Calculated properties

Calculations on ordered Sr0.5Ca0.5NiSi in P4mm with DFT (r2SCAN) yield a cell volume per atom of 19.9 Å^3/atom.
With DFT-PBEsol, we obtain for KRbGeAs2 in Ima2 a cell volume per atom of 31.6 Å^3/atom.
Calculations on Mg2Zn4SeS4Te in P3 with DFT (r2SCAN) yield an orientationally averaged effective hole mass (harmonic average) of 0.433 m_0, a Γ-point frequency of the computational cell's topmost phonon branch of 344.2 cm-1 and a Mg2Zn4S5Te–Mg2Zn4Se5Te mixing energy (P3 endmembers as reference) of -0.170 meV atom⁻¹.
With DFT-PBEsol, we obtain for Hf2NbSn in P4/mmm (remark: without LO-TO splitting) a highest-frequency Γ mode without LO–TO splitting of 192 cm-1.
With DFT-PBEsol, we obtain for Al3Y in Pm-3m (in the Mg3Y lattice) a theoretical E_gap of 0.00 eV.
Calculations on CuHf2Bi3 in P-4m2 with OFR2 yield a cell volume per atom of 22.9 Å^3/atom.
Calculations on AlBrI2 in P-1 with HSE06+D3 yield a unit-cell parameter a of 7.244 angstrom, a lattice parameter b of 7.681 angstrom, a unit cell dimension c of 7.865 angstrom, a mass per unit volume of 3.470 g/cc and a mean distance to the closest neighbouring atom of 2.402 angstrom.
With PET-OMAD-S (machine-learned potential), we obtain for Sc3Bi2Se in Immm an enthalpy of formation of -1.04 eV atom⁻¹.